First-principles data

According to r2SCAN+rVV10, a gain peak (mostly the antisymmetric C-H stretch of CH3 bonded to Si) in the infrared difference spectrum (after less before, reacting groups only, field normal to the surface, 20 cm-1 line width) of the step Si-H* + SiMe3(NMe2) → Si-SiMe3* + HNMe2 on fully H-covered Si(110) surface (one terminal H per first-layer Si) (lateral cell size 1.3 nm²) (remark: not checked against measurements; this method's intensities are noisy on Si and Ge, and weak ones by twofold or more; the product may have lower forms) has an infrared intensity gained (per cell, as that of one line of the same height) of 26 km/mol.
At the r2SCAN+rVV10 level, a gain peak (mostly the O-H stretch of OH bonded to Hf) in the infrared difference spectrum (after less before, reacting groups only, field normal to the surface, 20 cm-1 line width) of the step Hf-O-H* + ZrCl4 → Hf-O-ZrCl3* + HCl (earlier: HfCl4 binds at O-H and loses Cl as HCl, then H2O replaces the grafted group's Cl with OH, releasing HCl (three times)) on α-cristobalite SiO2(101) with 4.9 single silanols per nm² (1.6 nm² cell) (remark: not checked against measurements; the product may have lower forms) shows an infrared intensity gained (per cell, as that of one line of the same height) of 32 km/mol.